Simulation summary

[r2SCAN+rVV10] (0001) face of beta-Si3N4 carrying 6.0 NH2 sites and 6.0 NH sites per nm², band of the rock of NH2 bonded to Si (one mode per cell) at the reacting site before the step N-HfCl3* + N2H4 → N-HfCl2(NHNH2)* + HCl (earlier: HfCl4 binds at N-H and loses Cl as HCl), slab model with a cell area of 1.5 nm² (remark: less sure, as it couples to atoms that were held): relative contribution of the named vibration to the band = 60 %
[r2SCAN+rVV10] amorphous SiO2 with 4.1 OH per nm², band of the Si-C stretch of CH3 bonded to Si (mixed with the motion of the slab's own bonds; one mode per cell) at the reacting site after the step O-H* + SiMe3Cl → O-SiMe3* + HCl, 1.5 nm² cell (remark: one small patch, and a learned potential made the glass; the product may have lower forms; less sure, as it couples to atoms that were held): relative contribution of the named vibration to the band = 23 %
[r2SCAN+rVV10] Si(100)-(2×1), with one OH and one H on each dimer, and every OH on the same side of the row, band of the bend of OH bonded to Si (mixed with the Si-O stretch of OH bonded to Si; motion of the slab's own bonds; one mode per cell) at the reacting site after the step O-H* + O-MoO2Cl* → (O)2MoO2* + HCl (earlier: MoO2Cl2 binds at O-H and loses Cl as HCl), 1.2 nm² cell (remark: the product may have lower forms): relative contribution of the named vibration to the band = 63 %
[r2SCAN+rVV10] a-InGaZnO4 surface at a coverage of 6.9 OH/nm², band of the bend of OH bonded to two Zn (mixed with the bend of OH bonded to Ga; the higher in wavenumber of 2 such; one mode per cell) at the reacting site before the step O-H* + O-SiH2(NEt2)* → (O)2SiH2* + HNEt2 (earlier: SiH2(NEt2)2 binds at O-H and loses NEt2 as HNEt2), slab model with a cell area of 1.2 nm² (remark: one small patch, and a learned potential made the glass): relative contribution of the named vibration to the band = 61 %
[r2SCAN+rVV10] hydroxylated monoclinic HfO2(-111), with 2.3 terminal OH and 2.3 bridging OH per nm², band of the bend of OH bonded to two Hf (mixed with the antisymmetric Mo-O stretch of O bonded to Hf and Mo; the 3rd highest in wavenumber of 4 such; one mode per cell) at the reacting site before the step O-H* + O-MoO2Cl* → (O)2MoO2* + HCl (earlier: MoO2Cl2 binds at O-H and loses Cl as HCl), 1.3 nm² cell (remark: other bonds also changed, which the equation doesn't show): relative contribution of the named vibration to the band = 64 %
[r2SCAN+rVV10] bare Rh(111), band of the rock of CH3 bonded to C (mixed with the C-C stretch of CH3 bonded to C; the 2nd highest in wavenumber of 3 such; one mode per cell) at the reacting site before the step Et* + H* → C2H6 (earlier: C2H6 dissociates at a bond to H), 1.0 nm² cell: relative contribution of the named vibration to the band = 62 %
[r2SCAN+rVV10] bare Mo(110), band of the rock of CH3 bonded to C (mixed with the symmetric N-C stretch of CH bonded to two C and N; the 5th highest in wavenumber of 8 such; one mode per cell) at the reacting site after the step SiH3(NiPr2) → SiH3* + NiPr2*, 1.1 nm² cell (remark: the product may have lower forms): relative contribution of the named vibration to the band = 60 %
[r2SCAN+rVV10] pristine Ir(111), band of the rock of CH3 bonded to C (mixed with the twist of CH2 bonded to C and Ir; twist of CH2 bonded to C and Zn; the highest in wavenumber of 3 such; 2 modes per cell) at the reacting site before the step ZnEt* → Zn* + Et* (earlier: ZnEt2 dissociates at its bond to Et), slab model with a cell area of 1.0 nm² (remark: noisy force constants): relative contribution of the named vibration to the band = 45 %